Simulation summary

At the binary-encounter-Bethe (BEB) theory on Hartree-Fock orbitals with an ωB97M-V threshold level, gaseous Ni(iPr-amd) (name: (N,N'-diisopropylacetamidinato)nickel) (remark: not checked against measurements; Hartree-Fock's electronic state may differ from DFT's) shows a total EI cross section (50 eV) of 25.1 Å², a total EI cross section (70 eV) of 27.3 Å², a total EI cross section (100 eV) of 27.2 Å², a total EI cross section (200 eV) of 22.6 Å², a total EI cross section (500 eV) of 13.9 Å² and a total EI cross section (1000 eV) of 8.61 Å².

According to binary-encounter-Bethe (BEB) theory on Hartree-Fock orbitals with an ωB97M-V threshold, gaseous Fe(PF3)2 (name: bis(trifluorophosphine)iron) (remark: not checked against measurements; Hartree-Fock's electronic state may differ from DFT's) has a total EI cross section (50 eV) of 10.8 Å², a total EI cross section (70 eV) of 12.6 Å², a total EI cross section (100 eV) of 13.4 Å², a total EI cross section (200 eV) of 12.2 Å², a total EI cross section (500 eV) of 8.14 Å² and a total EI cross section (1000 eV) of 5.21 Å².